DFT results

transition-state theory on r2SCAN+rVV10 run on Ru(0001) slab carrying a complete H adlayer in the fcc hollows, aniline adsorbed, 1.01 nm² periodic slab, gas held at 10 Pa (remark: not checked against measurements) finished: log10(θ) at adsorption-desorption equilibrium for the intact molecule, 250 °C, reactions ignored = -5.4
ωB97X-D3(BJ) run on gaseous GaMe2(NEt2)⁻, doublet, anion of: (diethylamido)dimethylgallium (remark: the ion is at best metastable) finished: zero-point vibrational energy (ZPVE) = 5.670 eV
r2SCAN+rVV10 run on Zn2SiO4 (amorphous), reaction Si-O + HF → Si-F + H-O of one molecule with one Si-O bond, local environment of one typical 1.63 Å bond: 4 O around the attacked Si, 1 Si and 2 Zn around the leaving O, whose remaining bonds make 122° and 129° with that bond (remark: a learned potential made the glass; other bonds change too; the molecule is no longer intact at the start) finished: ΔE_ZPE (free gas + empty glass → pre-reactive complex) = 0.12 eV
a collision-limit estimate on r2SCAN-D4//PBE0-D3(BJ) with Lindemann falloff run on gas-phase reaction CH3C(CH3)NC(CH3)O → CH3C(CH3)N + CH3CO (remark: not checked against measurements) finished: lg(k_upper / s⁻¹) at 300 °C, 100 Pa of N2 = -8.3
HSE06 on r2SCAN geometries run on a-InGaZnO (In:Ga:Zn = 4:2:3), O atom (bonded to 2 Ga and 1 Zn; 3.68 Å from the defect) at an O vacancy holding two H (charge 0; as two H on metals; the missing O was bonded to 4 In; nearest metals In at 2.1 Å, In at 2.2 Å, In at 2.6 Å, In at 2.6 Å and In at 3.3 Å) (remark: such values missed their lab check; a learned potential made the glass) finished: NQCC C_Q for ¹⁷O = 6.01 MHz
scalar-relativistic r2SCAN run on an isolated pair of neutral V and Re atoms, lowest electronic state found, spin-unrestricted finished: expectation value of the S² operator with the atoms 0.7 Å apart = 0.00, expectation value of the S² operator with the atoms 0.8 Å apart = 0.00, expectation value of the S² operator with the atoms 0.9 Å apart = 0.00, expectation value of the S² operator with the atoms 1 Å apart = 0.00, expectation value of the S² operator with the atoms 1.1 Å apart = 0.00, expectation value of the S² operator with the atoms 1.2 Å apart = 0.00
LAK on r2SCAN geometries run on a-InGaZnO (In:Ga:Zn = 1:1:2), Zn atom (bonded to 4 O; 2.47 Å from the defect) at an O vacancy holding two H (charge +2; as one H on metal and a hydroxyl; the missing O was bonded to 2 In and 2 Zn; nearest metals In at 2.0 Å, Zn at 2.5 Å, In at 2.8 Å, Zn at 3.1 Å and Zn at 3.5 Å) (remark: such values missed their lab check; a learned potential made the glass) finished: ⁶⁷Zn C_Q = 23.7 MHz
harmonic transition-state theory on r2SCAN+rVV10//rev-vdW-DF2 run on reaction Cu(CH3N(CH3)CH2CH(CH2)O)(dmap)* → Cu(dmap)* + CH3N(CH3)CH2CH(CH2)O* on Al-terminated θ-CuAl2(001), dmap: 1-dimethylamino-2-propoxide (remark: the same calculation in rev-vdW-DF2 missed its lab check on barriers; the surface itself rearranges; the barrier may be too low, as DFT didn't follow the whole path) finished: log₁₀(k_−1/s⁻¹), reverse step, per site with θ = 1 for each reacting adsorbate, T = 300 °C = -4.0
hybrid DFT (HSE06) run on hexagonal boron nitride, manganese-for-boron substitution (remark: this method missed its lab check on levels) finished: no-phonon line energy for hole trapping by the defect in charge state -1 = 3.31 eV, Franck-Condon shift d_FC for capture of a hole by a center of charge -1 = 0.49 eV, mean phonon energy E_ph for capture of a hole by the -1 charge state = 119 meV, lower limit on the Huang–Rhys factor for hole capture by a center of charge -1 = 4.1, classical barrier ΔE_b for non-radiative hole capture in the -1 charge state = 4.09 eV, emission peak energy for radiative hole capture in charge state -1 = 2.82 eV
r2SCAN on r2SCAN+rVV10 geometries run on Nb_Ta defect at the (11-20) 180° domain wall in R3c LiTaO3, Y wall, defect charged 0, at (0, 0, 0) of the rhombohedral cell of the unpolarized parent, 81 Å² of wall for each defect (remark: not checked against measurements) finished: E_b to the domain wall (positive if attractive) = -0.008 eV, defect energy offset between the two domains, magnitude = 0.000 eV
hybrid DFT (HSE06) run on diamond cubic silicon (Fd-3m), interstitial ruthenium, defect charge -1, total spin 1/2, point symmetry close to D2d finished: total spin-up minus spin-down population of the Ru atoms = 0.69 electrons, total spin-up minus spin-down population of the Si atoms = 0.31 electrons
r2SCAN-D4//ωB97X-D3(BJ) run on gas-phase dissociative ionization e⁻ + NbF4(NHMe) → NbF4⁺ + NHMe + 2 e⁻ (remark: not checked against measurements) finished: minimum energy thermochemically required for the reaction at 0 K = 11.30 eV
hybrid DFT (HSE06) run on Si dangling bond back-bonded to three N atoms near the interface of Si3N4 on the polar faces of GaN, 5.1 Å into the amorphous Si3N4 from interface 2, the N face, (000-1), of GaN against Si3N4, total charge 0, reaction: among the atoms of Si-H + NH3, a step that breaks Si-H, Si-H and N-H and forms Si-H, Si-H and H-N (remark: one path at one site in one model; not checked against measurements) finished: IS energy vs. isolated neutral passivated site + NH3(g) = 0.71 eV, E_final − [E(isolated neutral passivated site) + E(NH3, gas)] = 0.71 eV
r2SCAN+rVV10 run on C2H6 on β-Si3N4(0001) with surface coverages of 6.0 NH2/nm² and 6.0 NH/nm², molecularly adsorbed at 0.67 per nm² finished: Bader charge on the adsorbate (net, positive for electron loss) = -0.01 e, VL shift upon adsorption = 0.06 eV
r2SCAN+rVV10 run on S-covered Al(110) at a coverage of 6.7 S atoms/nm², starting from the clean surface, lateral cell area of 0.90 nm² (remark: a rebuilt layer, which a real surface needn't reach) finished: broken back-bond count per simulation cell = 14
ωB97M-V//r2SCAN+rVV10 run on a-MoO3 surface (4.1 OH nm⁻²) representing the native oxide of molybdenum, reaction C2H5O* → C2H4 + OH* at a full inhibitor layer of ethanol (bound by EtOH + OH* → C2H5O* + H2O; 3.4 per nm²), lateral cell area: 1.46 nm² (remark: r2SCAN+rVV10 missed its lab check on layers' densities and losses; one patch of a glass that a learned potential made) finished: E_rxn, separated final state = 0.96 eV